crystal, space group, case, functional, remark, result, measured
cubic TaNbWRu, F4̄3m, -, WC, doubtful, electronic density of states near the Fermi level (within about 0.2 eV) 0.465 states/eV per atom, -
monoclinic Sn₃Ge₈C₃, Cm, "neutral Sn monovacancy (site 2 of 3), 42 atoms per supercell", LDA, -, electronic density of states near the Fermi level (within about 0.4 eV) 0.172 states/eV per atom, -
trigonal Li₂UBr₆, P3̄1c, "nanosheet, thickness 1 layer", r²SCAN+D3(BJ), not the ground state, magnetic moment per atom 0.22 μB per atom, -
Sn3Ge5SeTe7, P1, "S substituting for Te (site 2 of 7), 1 in 14", PBEsol, -, substitution energy E_sub -0.18 eV, -
tetragonal Li₂LaAlO₄, I4̄2m, "Cd on the Li site, 1/8 substitution", r²SCAN+D3(BJ)-ATM, -, M_tot per cell 1 μB; highest spin magnetic moment among all atomic sites 0.149 μB, -
hexagonal Zr₅CuSb₃, P6₃/mcm, "Au on the Cu site, 1/4 substitution", HSE06, -, substitution energy E_sub -0.49 eV, -
tetragonal Cs₂Ca₂PSb, P4mm, -, r²SCAN, -, cell volume per atom 39.4 Å^3/atom, -
La4Ir3Ga, Pmm2, "Pt substituting for Ir (site 2 of 3), 1 in 12", r²SCAN, -, substitution energy E_sub -1.04 eV, -
tetragonal Ca₂ZrPd₉, P4/mmm, "neutral Ca monovacancy, 24-atom host supercell, chemical potentials taken from the elemental phases", r²SCAN, -, defect formation energy 3.89 eV, -
monoclinic Fe₂Ir(110) surface, C2/m, 7.9 Å thick film, HSE06, -, theoretical band-gap energy 0.00 eV, -
triclinic La₅Lu₃Si₈O₂₈, P1, -, HSE06, -, theoretical band-gap energy 6.53 eV, -
trigonal Nb₅WC₃, P3m1, -, r²SCAN, -, electronic density of states near the Fermi level (within about 0.4 eV) 0.391 states/eV per atom, -
wurtzite zinc(II) oxide, -, "Se on the Zn site, 1/18 substitution", evGW0@r²SCAN, -, theoretical widest gap in the density of states around EF 1.924 eV; theoretical energy of the lowest unoccupied state relative to the highest occupied state 1.924 eV, "undoped ZnO (wurtzite, P63mc): band gap 3.37 eV (bulk)"
tetragonal BaLa₃(110) surface, P4/mmm, 5.2 Å thick film, HISS, -, theoretical band-gap energy 0.00 eV, -
trigonal SnSiGe₂, P3m1, "neutral Ge on the Si site (next to 1 Ge and 3 Sn), 32 atoms per supercell", PBEsol, -, electronic density of states near the Fermi level (within about 0.4 eV) 0.108 states/eV per atom, -
tetragonal Nb₅Pd₄Au, P4/mmm, -, PET-OMAD-S (machine-learned potential), -, bulk modulus 185 GPa, -
cubic CrAsTe(001) surface, P2₁3, 12.5 Å thick film, HSE06, -, E_vac − E_CBM 4.53 eV, -
La4RhGa3, Pmm2, "Sc substituting for La (next to 7 Ga), 1 in 16", r²SCAN+SOC, -, electronic density of states near the Fermi level (within about 0.4 eV) 0.858 states/eV per atom, -
orthorhombic Zr₄CoCu₃, Pmm2, -, r²SCAN, -, a-axis lattice constant 3.276 Å; cell length b 4.132 Å; unit-cell parameter c 10.13 Å, -
monoclinic Ba₄SrCaO₆, C2/m, -, MACE-MPA-0 (machine-learned potential), -, Voigt–Reuss–Hill shear modulus 40.07 GPa; polycrystalline Young's modulus (Hill) 101.0 GPa; maximum phonon frequency at Γ (simulation cell) 379.5 1/cm; excess enthalpy over a mechanical mixture of C2/m Sr₅CaO₆ and C2/m Ba₅CaO₆ 13.28 meV/atom; Poisson's ratio νH in the Hill approximation 0.261; polycrystalline longitudinal sound velocity 4.787 km/s, -
tetragonal Y₂Cu₄AlGe₃, P4̄m2, "In on the Al site, 1/4 substitution", r²SCAN-L, doubtful: it includes the strain energy of another functional's geometry, substitution energy E_sub 0.71 eV, -
monoclinic Pt₅PdCu₆, P2/m, -, MACE-MPA-0 (machine-learned potential), -, cell volume per atom 13.8 Å^3/atom, -
chalcopyrite silver aluminium selenide, -, "Ni on the Ag site, 1/8 substitution", WC, -, M_tot per cell 1 μB; highest spin magnetic moment among all atomic sites 0.813 μB, -
tetragonal TaPt₄(110) surface, I4/m, 13.3 Å thick film, EAM (force field), -, specific surface energy 2.08 J m-2, -